With HSE06@PBE, we obtain for an ultrathin sheet of Cl₃Y [C2/m] (2 layers thick) a calculated minimum vertical band gap of 6.421 eV.

Calculations on a sheet of PtZnO2 [P4/nmm] (1 layer) with rev-vdW-DF2 yield a calculated minimum vertical band gap of 1.238 eV.

Calculations on the (100) face of AlIn₂P₂Sb [Imm2] (10.5 Å thin film) with HSE06@PBE yield a calculated minimum vertical band gap of 1.607 eV.

With PBEsol+D3, we obtain for the (112̄0) face of Al₃AsGa₂Sb₄ [R3m] (4.3 Å thin film) a calculated minimum vertical band gap of 1.479 eV.

Calculations on the (010) surface of MgCd2ZnTe4 [Cm] (6.9 Å film) with DFT-PBE yield a calculated minimum vertical band gap of 1.702 eV.

Calculations on the (010) face of AlAs₅Ga₄ [Cm] (4.1 Å thin film) with HSE06@PBE yield a calculated minimum vertical band gap of 2.400 eV. In experiments on Al0.2Ga0.8As (alloy, F-43m), the band gap is 1.7 eV (film, host layers of quantum well solar cell).

With rev-vdW-DF2, we obtain for an ultrathin sheet of Hf₃S₄Se₂ [C2/m] (2 layers thick) a calculated minimum vertical band gap of 0.978 eV.

With DFT-HSE06, we obtain for AuSScSe [P3m1] a calculated minimum vertical band gap of 0.672 eV.